- Nowotny–Juza lithium zinc arsenide: vdW-DF-C09 lowest optical phonon at the zone centre (negative if imaginary) 208.1 cm⁻¹
- 4H-carborundum, under uniaxial strain of +1% in the [11-20] direction: GFN1-xTB (tight binding) lowest optical phonon at the zone centre (negative if imaginary) 168.2 cm⁻¹
- ordered W0.5Mo0.5Se2, free-standing 2D crystal, +2.4% uniaxial strain along the shortest lattice vector, other dimensions fixed: PET-OMat-S (machine-learned potential) lowest optical phonon at the zone centre (negative if imaginary) 98.45 cm⁻¹
- ordered GaTe0.5Se0.5 [P63mc, #186], biaxial ε_∥ = +3%, (0001) plane: PBE+D3(BJ) lowest optical phonon at the zone centre (negative if imaginary) 21.39 cm⁻¹
- NaBiRu2O6 [P4/mmm, #123]: MACE-MPA-0 (machine-learned potential) lowest optical phonon at the zone centre (negative if imaginary) -135.7 cm⁻¹
- Cd2AsCl [R3m, #160], biaxial ε_∥ = +1.6%, (0001) plane: WC lowest optical phonon at the zone centre (negative if imaginary) 12.54 cm⁻¹
- Fe2MnNi [P4/mmm, #123]: MACE-MPA-0 (machine-learned potential) lowest optical phonon at the zone centre (negative if imaginary) 58.62 cm⁻¹
- NbCoNiSi2 [I-4m2, #119]: PET-OMat-S (machine-learned potential) lowest optical phonon at the zone centre (negative if imaginary) 155.7 cm⁻¹
- PbSnSSe [P4/mmm, #123]: DFT-LDA lowest optical phonon at the zone centre (negative if imaginary) -94.21 cm⁻¹
- ScHfFe4 [F-43m]: PET-OMat-S (machine-learned potential) lowest optical phonon at the zone centre (negative if imaginary) 138.6 cm⁻¹
- Mo2CrN3 [R-3, #148]: MACE-MPA-0 (machine-learned potential) lowest optical phonon at the zone centre (negative if imaginary) 99.02 cm⁻¹
- Mg2ZnO3 [P-3m1], -0.8% uniaxial strain along [0001]: GGA-PBEsol lowest optical phonon at the zone centre (negative if imaginary) 141.4 cm⁻¹, mean electronic relative permittivity 3.789, long-wavelength refractive index (mean over directions) 1.946, birefringence (extraordinary less ordinary index) -0.026
- InBiPBr, free-standing 2D crystal: GGA-PBEsol lowest optical phonon at the zone centre (negative if imaginary) 61.52 cm⁻¹
- PtPd5Si3 [Amm2, #38]: PET-OMat-S (machine-learned potential) lowest optical phonon at the zone centre (negative if imaginary) 63.82 cm⁻¹
- RbKAl2Br8 [Cmmm]: rVV10 lowest optical phonon at the zone centre (negative if imaginary) -44.77 cm⁻¹
- sellaite (magnesium difluoride), biaxial ε_∥ = +1%, (001) plane: GGA-PBE lowest optical phonon at the zone centre (negative if imaginary) 97.11 cm⁻¹, mean electronic relative permittivity 1.967, long-wavelength refractive index (mean over directions) 1.403, birefringence (extraordinary less ordinary index) 0.010 [experiment: unstrained MgF2 (P42/mnm): refractive index 1.39 (at 633 nm), size of the birefringence 0.012 (single crystal, at 589.3 nm); unstrained MgF2 (rutile, P42/mnm): electronic permittivity 1.91]